r²SCAN gives orthorhombic Cu2WO4 (space group #60) a shear modulus of 35 GPa and a Young's modulus of 89 GPa. r²SCAN predicts that the (102) surface of CdIn2GeN4 (space group I-42m) has a surface energy of 1.62 J/m2. r²SCAN predicts that the (331) surface of ScTiFe4 (space group F-43m) has a surface energy of 2.48 J/m2. r2SCAN+rVV10 predicts that monoclinic RbCu(OH)4 (space group #12) has a volume of 10.8 Å³/atom. r²SCAN gives a (1 0 0)-oriented surface of tetragonal RhPt4 (space group #87) a work function of 5.15 eV. HSE predicts that tetragonal Na9W3SbS16 (space group #81) has a calculated band gap of 2.57 eV. r2SCAN, with faces that a learned potential relaxed and DFT didn't gives orthorhombic NaYMnO4 (space group #57) a formation energy of a 5 nm particle, from slabs that a learned potential relaxed and DFT didn't of -2.563 eV per atom. r²SCAN predicts that monoclinic NaTi6O12 (space group #12) has a calculated band gap of 0.00 eV. r2SCANh gives LiBa3LaSi2N6 (space group Cc) a formation energy of -1.18 eV/atom. r2SCAN+D4 gives triclinic NbTeSeI2 (space group #1) a formation energy of -0.58 eV/atom. r²SCAN gives the (11-22) surface of LaNi4B (space group P6/mmm) (no spin) a surface energy of 1.71 J/m2. HSE gives Bi4Nb10WTcO36 (space group P-1) a calculated band gap of 2.69 eV. r²SCAN predicts that rhombohedral V2B5 (space group #166) has a volume of 7.8 Å³/atom. r²SCAN gives monoclinic LiVO2(OH)2 (space group #4) a formation energy of -1.92 eV/atom. r²SCAN gives cubic AcAl2 (space group #227) (elements: metals) an energy of the cheapest swap of two unlike atoms of 3.18 eV. r²SCAN gives PtGe2 (space group Pnnm) a density of 10.64 g/cm³, an energy above competing phases of 16 meV/atom, a cohesive energy of 4.80 eV/atom and a states at Fermi level of 0.34 per eV per atom.